Computed values

With PBEsol, we obtain for the (001) face of Pu2Pt (space group Pnma, #62) (4.6 Å thick film) a total magnetic moment per atom of 3.8 Bohr magnetons per atom. Calculations on the (100) face of barium copper sulfur fluoride (space group P4/nmm, #129) (12.1 Å thick film) with HSE06 yield a CBM depth below vacuum of 1.3 eV. With LDA, we obtain for NbFe2Te3 (space group P21/m, #11) a total magnetic moment per atom of 0.7 Bohr magnetons per atom. Calculations on Cu substituting for Cd (site 2 of 2) in Cd2B2O5 (space group P-1) (1 in 8) with CAM-B3LYP yield a calculated largest energy gap near the Fermi level of 7.209 eV, a calculated energy gap between occupied and unoccupied states of 7.209 eV, a net spin magnetisation per cell of 1 Bohr magnetons and a largest local spin magnetic moment μ_spin of 0.789 Bohr magnetons. With r²SCAN+SOC, we obtain for neutral hydrogen in an interstitial position in LaRuIrP2 (space group P4/nmm, #129) (pure-element reservoirs, 30-atom supercell) (remark: doubtful: it includes the strain energy of another functional's geometry) a formation enthalpy of 0.6 eV. Calculations on a neutral silver vacancy (site 2 of 3) in Ag5F6 (space group C2/m, #12) (33-atom cell, Ag-rich growth conditions) with r²SCAN (remark: doubtful: it includes the strain energy of another functional's geometry) yield a formation enthalpy of 0.7 eV. With WC, we obtain for the (110) face of TiSiC2 (space group Pmc21, #26) (11.4 Å thick film) (remark: doubtful: it includes the strain energy of another functional's geometry) a surface energy σ of 2.0 J/m². With HSE06, we obtain for boron on the germanium site in germanium dioxide (space group Ima2, #46) (on 1 of 12 sublattice sites) a cell parameter a of 10.50 Å, a length of lattice vector b of 8.399 Å, a c lattice constant of 5.118 Å, a mean dopant-site bond length (CN = 4) of 1.462 Å and a change in average atomic volume of -4.938 %. With HSE06, we obtain for B3NPAs (space group Cm, #8) a density of states N(E) averaged over approximately E_F ± 0.2 eV of 0.043 states/eV per atom. With PBEsol, we obtain for ZnCdHg8S4Se6 (space group C222, #21) (remark: doubtful: it relaxed to a cell whose proportions differ from the given one's by over 8%) a mixing energy relative to CdHg4S2Se3 and ZnHg4S2Se3 in the I-4m2 structure of -2.724 meV per atom. With PBEsol, we obtain for the (010) face of Pd4BiAs3 (space group Imm2, #44) (6.0 Å thick film) a density of states N(E) averaged over approximately E_F ± 0.2 eV of 0.604 states/eV per atom. With r²SCAN+SOC, we obtain for a slab model of the (110) surface of EuIn4 (approximately 9 Å thick, with Mg on the outermost In sites) a total magnetic moment per atom of 1.4 Bohr magnetons per atom. With PBEsol, we obtain for Mg substituting for Al in purple plague (AuAl2) (space group Fm-3m) (6.25% Mg) a density of states N(E) averaged over approximately E_F ± 0.4 eV of 0.293 states/eV per atom. With PBEsol, we obtain for Cu5PdIn2SnSb (space group Pm) a cell volume per atom of 17 A^3/atom. Calculations on the (111) face of Ti6In2O (space group Fm-3m, #225) (4.8 Å thick film) with r²SCAN yield a surface energy σ of 2.0 J/m². Calculations on a neutral copper vacancy (site 3 of 3) in Ti4Cu3Al (space group P4mm, #99) (cell size N_atoms = 32) with r²SCAN yield a mean outward displacement of first-shell atoms from the defect site of -0.067 Å and a maximum host-atom displacement of 0.146 Å. Calculations on the (010) face of α-RhBi2 (13.6 Å thick film) with MACE-MPA-0 (machine-learned potential) yield a surface energy σ of 0.6 J/m². With MACE-MPA-0 (machine-learned potential), we obtain for InGa2B2Sb5 (space group R3m, #160) a C44 of 22.05 GPa, a Poisson's ratio ν_H in the Hill approximation of 0.318, an empirically estimated Vickers hardness of 3.384 GPa, a longitudinal sound speed in the polycrystalline material of 3.864 km/s, a polycrystalline transverse sound velocity of 1.997 km/s and a Debye temperature (elastic) of 224.3 K. With OFR2, we obtain for sulfur on the iodine site in Na2TcI6 (space group R-3, #148) (on 1 of 24 sublattice sites) a density of states N(E) averaged over approximately E_F ± 0.4 eV of 0.736 states/eV per atom. With HSE06, we obtain for a neutral titanium vacancy (site 2 of 3) in Ti6TaAlC4 (space group P-6m2, #187) (pure-element reservoirs, 48-atom supercell) (remark: doubtful: it includes the strain energy of another functional's geometry) a formation enthalpy of 5.4 eV. With AM05, we obtain for the (100) face of beta-bismuth trifluoride (9.8 Å thick film) a CBM depth below vacuum of 2.8 eV. Calculations on the (110) face of SrSiAs2 (space group I-42d, #122) (12.6 Å thick film) with N12-SX yield an ionization potential (IP) of 4.2 eV. With r²SCAN0, we obtain for Ba2Sr3Nb4O15 (space group P3m1, #156) a calculated bandgap energy of 5.3 eV. With BEEF-vdW, we obtain for the (101) face of CaCo2Sn2 (space group I4/mmm, #139) (7.8 Å thick film) (remark: doubtful: it includes the strain energy of another functional's geometry) a surface energy σ of 1.1 J/m².